DFT results

r2SCAN gives MnSi2 [I4/mcm] a density ρ of 5.016 g/cc, an average nearest-neighbor distance of 2.390 Å, a cell parameter a of 5.655 Å, a lattice parameter c of 4.602 Å and an average of the 10 shortest interatomic distances from the Mn site of 2.407 Å. Measurements on MnSi2 (tetragonal) find a density of 5.24 g/cm³.

r2SCAN gives PtAg3 [P4/mmm, tetragonal] a density ρ of 12.92 g/cc, an average nearest-neighbor distance of 2.842 Å, a cell parameter a of 2.842 Å, a lattice parameter c of 8.257 Å and an average of the 12 shortest interatomic distances from the Ag site of 2.875 Å.

rVV10 predicts that SnCdSeTe [Pmn21] has a density ρ of 6.298 g/cc, an average nearest-neighbor distance of 2.987 Å, a cell parameter a of 4.328 Å, a b lattice parameter of 12.31 Å, a lattice parameter c of 4.333 Å and an average of the 3 shortest interatomic distances from the Cd site of 3.020 Å.

r2SCAN+D3(BJ) gives NbMoSSe3 [P3m1, trigonal] a density ρ of 6.161 g/cc, an average nearest-neighbor distance of 2.522 Å, a cell parameter a of 3.344 Å, a lattice parameter c of 12.75 Å and an average of the 6 shortest interatomic distances from the Nb site of 2.573 Å.